First-principles data

crystal & case & functional & remark & electron affinity of the P+ face measured from the bulk E$_{C}$ [eV] & electron affinity (EA) based on the bulk conduction band edge, on the face with negative polarisation charge [eV] \\
\hline
substrate-free Hf$_{0.5}$Zr$_{0.5}$O$_{2}$ film with a thickness of 4 cation layers, cut parallel to the (101) plane of the polar Pca21 crystal & polar c axis, layer-by-layer Hf/Zr ordering, no adsorbates & HSE06 on r2SCAN+rVV10 geometries & not checked against measurements; the k-mesh can miss a band edge & 0.96 & 1.96 \\